Simulation summary

r2SCAN+rVV10 predicts that rhombohedral La2NiO6V (R-3, #148) (3 GPa) (remark: doubtful: the run may have ended in a false, metastable or unconverged electronic or spin state) has a density of states within about 0.2 eV of the Fermi level of 0.465 states/eV per atom and a spin polarisation near the Fermi level of -100 %.

r2SCAN meta-GGA gives tetragonal Te4Ti5 (I4/m, #87) (remark: doubtful: it relaxed to a cell whose proportions differ from the given one's by over 8%) a density of states within about 0.2 eV of the Fermi level of 1.215 states/eV per atom.

mBEEF predicts that tetragonal Al3Ni4W (I4/mmm, #139) (+2% strain applied along the [001] axis) has a density of states within about 0.2 eV of the Fermi level of 0.536 states/eV per atom.

LDA (VWN) predicts that tetragonal Ge2TaV2 (P4/mbm, #127) (-1% strain applied along the [100] axis) has a density of states within about 0.2 eV of the Fermi level of 0.777 states/eV per atom.

DFT (PBEsol) predicts that tetragonal Co5NbNiTa (P4/mmm, #123) has a density of states within about 0.2 eV of the Fermi level of 0.997 states/eV per atom.

rMGGAC predicts that CrRu2 (C2/m) has a density of states within about 0.2 eV of the Fermi level of 0.994 states/eV per atom.

WC gives D019 Ir3Mo (uniaxial [1-100] strain of +3%, laterally clamped) a density of states within about 0.2 eV of the Fermi level of 0.638 states/eV per atom.

DFT (PBEsol) gives rhombohedral C3Ga2V5 (R-3m, #166) a density of states within about 0.2 eV of the Fermi level of 0.517 states/eV per atom.